Computed values

With r²SCAN, we obtain for an O atom (bonded to 4 In; 3.11 Å from the defect) at an O vacancy (charge 0; the missing O was bonded to 4 In; nearest metals In at 1.9 Å, In at 2.1 Å, In at 2.3 Å, In at 2.8 Å and In at 3.9 Å) in glassy In2O3 (remark: such values missed their lab check; a learned potential made the glass; the structure isn't a minimum in HSE06; it may ionize in a larger cell) a NQCC C_Q for ¹⁷O of 3.39 MHz and an electric-field-gradient (EFG) asymmetry η of 0.71.

With r²SCAN, we obtain for an O atom (bonded to 1 In and 2 Ga at 1.85 to 2.25 Å) in amorphous InGaO_x (In/Ga = 1/5) (no defects, quench #4) (remark: such values missed their lab check; a learned potential made the glass) a NQCC C_Q for ¹⁷O of 3.62 MHz and an electric-field-gradient (EFG) asymmetry η of 0.52.

With HSE06 on r2SCAN geometries, we obtain for an O atom (bonded to 2 In and 1 Ga at 1.84 to 2.18 Å) in amorphous In-Ga-Zn oxide (In:Ga:Zn = 3:1:1) (defect-free, quenched sample 6) (remark: such values missed their lab check; a learned potential made the glass) a NQCC C_Q for ¹⁷O of 3.97 MHz.

With r²SCAN, we obtain for an O atom (bonded to 2 In and 1 Ga; 3.06 Å from the defect) at an O vacancy (charge 0; the missing O was bonded to 3 In and 1 Ga; nearest metals In at 1.7 Å, In at 2.0 Å, Ga at 2.4 Å, In at 2.7 Å and In at 3.6 Å) in amorphous In-Ga oxide (In:Ga = 3:1) (remark: such values missed their lab check; a learned potential made the glass) a NQCC C_Q for ¹⁷O of 4.73 MHz and an electric-field-gradient (EFG) asymmetry η of 0.22.

Calculations on an O atom (bonded to 4 In; 3.00 Å from the defect) at interstitial H (charge +1; as a hydroxyl; nearest metals In at 2.6 Å, In at 2.6 Å, Ga at 2.6 Å, Ga at 2.7 Å and In at 3.0 Å) in amorphous 3:2:1 indium-gallium-zinc oxide with r²SCAN (remark: such values missed their lab check; a learned potential made the glass) yield a NQCC C_Q for ¹⁷O of 1.09 MHz and an electric-field-gradient (EFG) asymmetry η of 0.41.

With r²SCAN, we obtain for an O atom (bonded to 3 Ga and 1 Zn at 1.90 to 2.24 Å) in amorphous GaZnO_x (Ga/Zn = 2/1) (no defects, quench #3) (remark: such values missed their lab check; a learned potential made the glass) a NQCC C_Q for ¹⁷O of 3.68 MHz and an electric-field-gradient (EFG) asymmetry η of 0.27.

Calculations on an O atom (bonded to 3 In and 1 Zn; 3.98 Å from the defect) at interstitial H (charge +1; as a hydroxyl; nearest metals Ga at 2.4 Å, In at 2.5 Å, Ga at 2.5 Å, Ga at 2.8 Å and Ga at 3.0 Å) in amorphous In-Ga-Zn oxide (In:Ga:Zn = 2:3:1) with HSE06 on r2SCAN geometries (remark: such values missed their lab check; a learned potential made the glass; includes a lasting rearrangement of the glass) yield a NQCC C_Q for ¹⁷O of 3.10 MHz.

With LAK on r2SCAN geometries, we obtain for an O atom (bonded to 2 In and 1 Zn; 3.72 Å from the defect) at an O vacancy holding one H (charge +1; as H on metal; the missing O was bonded to 4 In; nearest metals In at 2.1 Å, In at 2.3 Å, In at 2.5 Å, In at 2.6 Å and Ga at 3.3 Å) in amorphous 4:1:1 indium-gallium-zinc oxide (remark: such values missed their lab check; a learned potential made the glass) a NQCC C_Q for ¹⁷O of 3.49 MHz.

Calculations on an O atom (bonded to 3 Ga; 3.74 Å from the defect) at an O vacancy (charge +2; the missing O was bonded to 2 Ga and 2 Zn; nearest metals Ga at 1.8 Å, Ga at 2.0 Å, Zn at 2.1 Å, Zn at 2.6 Å and Zn at 3.4 Å) in amorphous GaZnO_x (Ga/Zn = 1/1) with LAK on r2SCAN geometries (remark: such values missed their lab check; a learned potential made the glass) yield a NQCC C_Q for ¹⁷O of 4.43 MHz.

Calculations on an O atom (bonded to 3 In and 1 Ga; 2.56 Å from the defect) at an O vacancy (charge +2; the missing O was bonded to 1 In and 2 Ga; nearest metals Ga at 1.8 Å, In at 2.1 Å, Ga at 2.6 Å, Ga at 3.2 Å and In at 3.3 Å) in amorphous InGaO_x (In/Ga = 1/2) with HSE06 on r2SCAN geometries (remark: such values missed their lab check; a learned potential made the glass; includes a lasting rearrangement of the glass) yield a NQCC C_Q for ¹⁷O of -3.82 MHz.

Calculations on an O atom (neighbours Ga at 1.84 Å (which has 4 O), Zn at 1.93 Å (4 O), Zn at 1.96 Å (4 O); 3.05 Å from the defect) at an O vacancy holding one H (charge +1; as H on metal; the missing O was bonded to 4 Zn; nearest metals Zn at 1.9 Å, Zn at 2.0 Å, Zn at 2.0 Å, Zn at 2.4 Å and Zn at 3.1 Å) in amorphous Ga-Zn oxide (Ga:Zn = 1:5) with r²SCAN (remark: such values missed their lab check; a learned potential made the glass) yield a NQCC C_Q for ¹⁷O of 5.16 MHz and an electric-field-gradient (EFG) asymmetry η of 0.11.

With LAK on r2SCAN geometries, we obtain for an O atom (bonded to 2 In and 1 Ga; 2.97 Å from the defect) at an O vacancy (charge 0; the missing O was bonded to 1 In and 2 Ga; nearest metals In at 1.6 Å, Ga at 1.7 Å, Ga at 2.2 Å, Zn at 3.4 Å and Zn at 3.5 Å) in amorphous 2:1:1 indium-gallium-zinc oxide (remark: such values missed their lab check; a learned potential made the glass) a NQCC C_Q for ¹⁷O of 4.67 MHz.

With r²SCAN, we obtain for an O atom (bonded to 4 Zn; 2.70 Å from the defect) at an O vacancy holding one H (charge +1; as H on metal; the missing O was bonded to 1 Ga and 3 Zn; nearest metals Ga at 1.7 Å, Zn at 2.2 Å, Zn at 2.3 Å, Zn at 2.6 Å and Zn at 3.4 Å) in amorphous GaZnO_x (Ga/Zn = 1/2) (remark: such values missed their lab check; a learned potential made the glass) a NQCC C_Q for ¹⁷O of 1.27 MHz and an electric-field-gradient (EFG) asymmetry η of 0.85.

Calculations on an O atom (bonded to 2 In and 1 Ga; 3.37 Å from the defect) at an O vacancy holding one H (charge +1; as H on metal; the missing O was bonded to 2 In and 2 Ga; nearest metals Ga at 2.0 Å, In at 2.0 Å, In at 2.2 Å, Ga at 2.5 Å and Ga at 3.7 Å) in amorphous In-Ga oxide (In:Ga = 2:1) with LAK on r2SCAN geometries (remark: such values missed their lab check; a learned potential made the glass) yield a NQCC C_Q for ¹⁷O of 4.54 MHz.

Calculations on an O atom (bonded to 2 In and 1 Ga; 2.60 Å from the defect) at an O vacancy with one H 2.5 Å away (charge -1; as H on metal; the missing O was bonded to 1 In and 2 Zn; the metals nearest to the vacant site are Zn at 1.2 Å, In at 1.9 Å, Zn at 2.8 Å, Ga at 3.1 Å and Ga at 3.4 Å) in InGaZnO4 (amorphous, low density, 5.24 g/cm³) with r²SCAN (remark: such values missed their lab check; a learned potential made the glass; metals trap two of the electrons, and in HSE06 such forms are almost never as stable as charge +1) yield a NQCC C_Q for ¹⁷O of 3.94 MHz and an electric-field-gradient (EFG) asymmetry η of 0.75.

With HSE06 on r2SCAN geometries, we obtain for an O atom (bonded to 3 Ga; 3.81 Å from the defect) at an O vacancy (charge 0; the missing O was bonded to 3 Ga; nearest metals Ga at 1.4 Å, Ga at 1.7 Å, Ga at 2.5 Å, Ga at 3.3 Å and Ga at 3.4 Å) in glassy Ga2O3 (remark: such values missed their lab check; a learned potential made the glass) a NQCC C_Q for ¹⁷O of 5.22 MHz.